At the ωB97M-V//ωB97X-D3(BJ) level, gaseous S(OiPr)2 (name: diisopropoxosulfur) shows a S 3p weight in the excess-electron MO of the relaxed anion of 57 %, an O 2p weight in the excess-electron MO of the relaxed anion of 35 % and a root-mean-square orbital radius r_rms of the excess electron (relaxed anion) of 1.8 Å.